Simulation summary

* 3C-SiC (F$\bar{4}$3m), Hf dopant on a C site, neutral, off-site Hf, vacancy–interstitial-like, defect concentration 1×10²⁰ cm⁻³: PBEsol (partly with r2SCAN force constants) + T-matrix and Boltzmann transport (remark: the same calculation in r2SCAN missed its lab check; from a small supercell, whose images affect the defect strongly) average rate of phonon scattering by defects at 2 THz from bond-stiffness changes alone 0.66 ns⁻¹, average rate of phonon scattering by defects at 3 THz from bond-stiffness changes alone 5.7 ns⁻¹, average rate of phonon scattering by defects at 4 THz from bond-stiffness changes alone 110 ns⁻¹, average rate of phonon scattering by defects at 6 THz from bond-stiffness changes alone 160 ns⁻¹, average rate of phonon scattering by defects at 8 THz from bond-stiffness changes alone 170 ns⁻¹, average rate of phonon scattering by defects at 12 THz from bond-stiffness changes alone 150 ns⁻¹